Simulation summary

Calculations on Mg2ZrO4 in Fd-3m with DFT-r2SCAN yield a min. optical phonon freq. at Γ (imag. as negative) of 163.3 1/cm.
Calculations on W2Mo2S7Se in Pm with r²SCAN+D3(BJ) yield an average volume per atom of 18 Å³/atom.